First-principles data

## a single In adatom on Au(100)
transition-state theory on r²SCAN+rVV10 results
remark: this method missed its lab check on barriers; the prefactor is assumed, and may be tenfold off
rate per path of exchange with a surface atom (25 °C): 4.4e+07 s⁻¹
rate per path of exchange with a surface atom (100 °C): 4e+08 s⁻¹
rate per path of exchange with a surface atom (250 °C): 4.9e+09 s⁻¹
rate per path of exchange with a surface atom (400 °C): 2e+10 s⁻¹